First-principles data

## HfZrO4 (space group Pc), Al on Zr's site next to W on Hf's site, polar orthorhombic phase, Hf and Zr in alternate (001) planes, charge -2, spin 3/2, about C1 symmetry, nucleus: Hf with 7 O at 2.05 to 2.23 Å, 3.44 Å from the atom with the most spin
r²SCAN on HSE06 geometries results
remark: hardly checked against measurements for such a metal; the isotropic part lacks core polarization
A$_{iso}$(¹⁷⁷Hf): 5.45 MHz
dipolar ¹⁷⁷Hf hyperfine coupling constant T (A∥ = a$_{iso}$ + 2T): 0.21 MHz

## Q³ α-cristobalite SiO$_2$(101) surface (4.9 SiOH nm⁻²), band of the antisymmetric Hf-N stretch of N bonded to two C and Hf (mixed with the rock of CH3 bonded to N; symmetric N-C stretch of CH3 bonded to N; one mode per cell) at the reacting site after the step O-H* + HfCp(NMe2)3 → O-Hf(NMe2)3* + CpH, cell covering 1.6 square nanometres
PBEsol results
remark: such values missed their lab check in r2SCAN+rVV10; the product may have lower forms
harmonic frequency: 513 cm^-1

## hexagonal La$_2$O$_3$ (space group P$\bar{3}$m1), tin replacing lanthanum (SnLa), spin state with total moment 1 μB for defect charge 0 and 0 μB for defect charge -1
r²SCAN results
remark: one charge is never the lowest (negative U); the host also self-traps holes; such energies were too low in their lab check
vertical luminescence energy for valence-band hole capture, initial defect charge -1: 0.91 eV
vertical excitation energy from the VBM to the defect level, initial charge state 0: 3.17 eV

## Cl diffusion toward the bulk at the Mo(111) surface, Cl coverage 1.9 nm⁻², inward, lowest-energy surface site → lowest-energy site at 2.15–4.3 Å depth
BEEF-vdW + harmonic transition-state theory on rescaled rev-vdW-DF2 geometries and vibrations results
remark: not checked against measurements; the saddle leads to a state with a displaced host atom
log₁₀ rate constant (s⁻¹) at 200 °C: -81.3
log₁₀ rate constant (s⁻¹) at 300 °C: -65.1
log₁₀ rate constant (s⁻¹) at 400 °C: -53.8